Simulation summary

When MoSSe₃W [P3m1] is calculated with GFN1-xTB (tight binding) (remark: doubtful: it relaxed to a cell whose proportions differ from the given one's by over 8%), the volume is 18.7 Å³ per atom.